First-principles data

Formula & Case & Theory & Remark & La segregation energy with respect to the middle of the slab (negative values favour segregation) [eV per La] \\
\hline
antipolar Pbca Hf$_{0.5}$Zr$_{0.5}$O$_2$ (001) slab in vacuum (6 cation layers) & indexed on a 10.0 × 5.2 × 5.1 Å cell, Hf and Zr in alternate planes, bare, doped with 1 La for Hf and 1 interstitial H per 53 Å² cell, dopants in the second cation layer & one-shot HSE06 on r2SCAN+rVV10 orbitals and geometries & the same calculation in r2SCAN+rVV10 missed its lab check; includes a rearrangement of a face with the dopants in the middle & -1.341 \\
a free-standing (111) film of 6 cation layers cut from monoclinic (P21/c) ZrO2 & bare, doped with 1 La for Zr and 1 interstitial H per 49 Å² cell, dopants in the second cation layer & LDA on r2SCAN+rVV10 geometries & the same calculation in r2SCAN+rVV10 missed its lab check & -0.748 \\
freestanding (111) film of cubic-phase CeO$_2$ (fluorite, space group Fm-3m) with a thickness of 6 cation layers & unpassivated slab, 1×2 in-plane supercell, 2 La in place of Ce and 1 missing O per 102 Å², dopants in the second cation plane & one-shot HSE06 on r2SCAN+rVV10 orbitals and geometries & the same calculation in r2SCAN+rVV10 missed its lab check & -0.250 \\